Simulation summary

According to TM, Ni2CuAl (P4/mmm, No. 123) has a computed Eg of 0.00 eV.

According to LDA, BaSrSnGe (Amm2) has a N(E) within ~0.2 eV of EF of 0.372 states/eV per atom and a mean carrier speed at the Fermi energy of 3.912 10⁵ m/s.

At the HSE03 level, PdNi2Al (P4/mmm, No. 123) shows a net magnetic moment μ of 0.33 μ_B/atom.

According to r²SCAN+D3(BJ), K4SeSO6 (P3m1, No. 156) (-3% biaxial strain in the (0001) plane) has a mean atomic volume of 17.5 A^3/atom.

According to PBEsol, Rh4Co (I4/m, No. 87) has a net magnetic moment μ of 0.38 μ_B/atom.

According to HSE06, ZrGe2N4 (R3m, No. 160) has a computed Eg of 2.07 eV.

According to LDA, CGeSi4 (Imm2, No. 44) has a N(E) within ~0.2 eV of EF of 0.074 states/eV per atom.

According to r2SCAN, SnGe5Se5Te (P3m1, No. 156) (at 0.5 GPa) (remark: without LO-TO splitting) has a highest Γ-point phonon frequency of 206 cm^-1.

According to r2SCAN, Fr3HCl2 (P-3m1, No. 164) has an a-axis length of 4.912 Å, a unit cell dimension c of 12.13 Å, a crystal density of 4.854 g cm⁻³, a mean distance to the closest neighbouring atom of 3.451 Å and an average distance between Cl and its 6 nearest neighbours of 3.556 Å.

At the PET-OMat-S (machine-learned potential) level, Mg2Mn2S3Se (R3m, No. 160) (remark: not the ground state) shows a second-order elastic constant C44 of 15.35 GPa, an isotropic Poisson ratio (VRH) of 0.353, a speed of sound (longitudinal, polycrystalline) of 5.160 km/s, a transverse wave speed cT in a polycrystalline solid of 2.460 km/s and a Debye temperature ΘD from the average sound velocity of 287.7 K.

According to PET-MAD-S 1.6 (machine-learned potential), CdSn2Se2Te (P3m1) has a frequency of the lowest Γ-point optical mode (negative values denote imaginary frequencies) of 43.43 cm^-1.

According to BLYP, Au2AgZn (P4/mmm, No. 123) (at 9 GPa) (remark: doubtful: it relaxed to a cell whose proportions differ from the given one's by over 8%) has a mean atomic volume of 16.9 A^3/atom.

At the MACE-MPA-0 (machine-learned potential) level, Mn2Co3Al (Cmmm, No. 65) (+0.75% biaxial strain in the (100) plane) shows a mean atomic volume of 11.9 A^3/atom.

At the WC level, Ru3Zr2Si (P-3m1) shows a computed Eg of 0.00 eV.

At the r2SCAN level, Zr2As (I4/mmm, No. 139) (+1% uniaxial strain along [001]) shows an a-axis length of 3.933 Å, a unit cell dimension c of 15.38 Å, a crystal density of 7.187 g cm⁻³, a mean distance to the closest neighbouring atom of 2.797 Å, a minimum first-shell distance around Zr of 2.781 Å and a distance from Zr to its farthest first-shell neighbor of 2.889 Å.

At the revTPSS level, Hf2TiVN2 (Pm, No. 6) shows a computed Eg of 0.00 eV.

At the PBEsol level, Y2LuInO (P4/mmm, No. 123) shows a basal-plane ρλ of 13.70 10⁻¹⁶ Ω m², a c-axis resistivity scaling figure of merit (ρ0λ) of 15.78 10⁻¹⁶ Ω m², an isotropic Poisson ratio (VRH) of 0.253, a speed of sound (longitudinal, polycrystalline) of 4.550 km/s, a transverse wave speed cT in a polycrystalline solid of 2.618 km/s and a Debye temperature ΘD from the average sound velocity of 316.0 K.

At the r2SCAN level, ScIn2Al (P4/mmm, No. 123) (remark: doubtful) shows a mean carrier speed at the Fermi energy of 6.155 10⁵ m/s.

At the HISS level, MoNb4CN4 (P3m1, No. 156) shows a N(E) within ~0.2 eV of EF of 0.190 states/eV per atom.

According to rVV10, LaThSe4Cl4 (C2, No. 5) (remark: doubtful: the cell and its end members may not have kept one structure) has a formation energy referenced to the C2/m phases of ThSe2Cl2 and LaSe2Cl2 of -20.92 meV/atom.

According to PBEsol, Rb3WO3F3 (R3, No. 146) (+1.5% shear strain between [1-100] and [11-20]) has a strain energy per atom of 0.168 meV/atom and a stress in shear of 0.190 GPa.

According to r2SCAN, ZrNb2Mo (P4/mmm, No. 123) has an electron-phonon resistivity at 300 K of 27.2 μΩ cm.

At the PET-OMat-S (machine-learned potential) level, Rb2PbCl6 (P-3m1) (remark: without LO-TO splitting) shows a highest Γ-point phonon frequency of 248 cm^-1.

According to r2SCAN, ZrTi2Ag (P4/mmm, No. 123) has a formation enthalpy of 0.05 eV/atom.